Formula & System & Functional & Remark & Standard deviation over samples of the lowest formation energy plus long-range migration barrier, charge +1 [eV] \\
\hline
interstitial H in amorphous In-Ga-Zn oxide (In:Ga:Zn = 10:1:1) & Fermi level at the conduction band minimum, against ½H2 & HSE06 (relaxed in HSE06) & a learned potential made the glass; the activation energy is too high, to judge by measurements & 0.08 \\